ScSeF (C2/m, no. 12) / rVV10 / formation enthalpy: -2.66 eV per atom
In3Ga2AlP6 (C222) / HSE06 hybrid DFT / computed E_gap: 2.02 eV
In3GaTeS3 (Pm, no. 6), ε_biax = +1% in the (001) plane / DFT (PBEsol) (remark: doubtful) / ⟨ε∞⟩: 12.50 / mean long-wavelength refractive index: 3.536
GdIr2Ga2 (I4/mmm), +1% uniaxial strain along [001] / HSE06 hybrid DFT / volume: 18.0 Å^3/atom
Ca2Pb3O8 (C2/m, no. 12) / HLE17 / computed Eg^dir: 1.966 eV
Mg2ScCu3 (P4/mmm, no. 123) / HSE12 / computed E_gap: 0.00 eV
W2IrNi (Pmm2, no. 25), -3% uniaxial deformation along [100] / HSE06 hybrid DFT / computed E_gap: 0.00 eV
RbNa2CuO2 (I4/mmm, no. 139) / DFT (PBEsol) / mean long-wavelength refractive index: 1.894 / double refraction (ne − no): 0.054